Formula & Method & Remark & κ$_{lat}$ anisotropy ratio (max/min) at 300 K from BTE calculations using r2SCAN with a Hubbard U correction & r2SCAN+U BTE phonon thermal conductivity κ$_{ph}$ in the direction of poorest heat conduction at 300 K [W m-1 K-1] & Mean phonon thermal conductivity κ$_{ph}$ at 300 K calculated using r2SCAN with a Hubbard U correction [W m-1 K-1] \\
\hline
rutile-type CrO$_2$ & Boltzmann equation in r²SCAN+U & without scattering by electrons or spins & 1.72 & 30.85 & 38.27 \\